Simulation summary

Calculations on CuOSSb in No. 129 with r2SCAN yield a gap slope with pressure of 37.3 meV/GPa, a theoretical gap slope with log volume of -3.58 eV, a theoretical least direct gap slope with log volume of -6.04 eV and a hydrostatic bulk modulus of 96.1 GPa.
Calculations on AsCd2Cl2 in No. 14 with r2SCAN+rVV10 yield a gap slope with pressure of 18.4 meV/GPa, a theoretical gap slope with log volume of -0.72 eV and a hydrostatic bulk modulus of 39.1 GPa.